C on Si's site with added H near the interface of nitrided SiO2 on the polar faces of 4H-SiC, 5.8 Å into the 4H-SiC from interface 1, the Si face, (0001), of 4H-SiC against nitrided SiO2; HSE06 hybrid DFT (remark: one site in one model; shallow levels aren't counted); equilibrium charge state for EF = E_VBM of 4H-SiC 1 e; equilibrium charge state at EF = EC in 4H-SiC -1 e